Calculated properties

orthorhombic Ni$_{3}$Pd$_{2}$RuSi$_{3}$ in Amm2, orthorhombic, +1.5% biaxial strain in the (001) plane
functional: revPBE
computed bandgap energy: 0.0 eV

cubic silver in Fm$\bar{3}$m, cubic, +2.4% uniaxial strain along [110]
functional: GGA-PBE
total energy per atom referenced to zero strain: 2.211 meV/atom
longitudinal stress in uniaxial tension (+) or compression (−): 1.706 GPa

rhombohedral Cu$_{4}$Pt in R$\bar{3}$m, rhombohedral, +0.5% biaxial strain in the (0001) plane
functional: SevenNet-l3i5 (machine-learned potential)
atomic volume: 13 Å³/atom

rhombohedral SnPbSc$_{2}$O$_{6}$ in R$\bar{3}$, rhombohedral
functional: GGA-PBEsol
ΔH$_{f}$: -2.4 eV/atom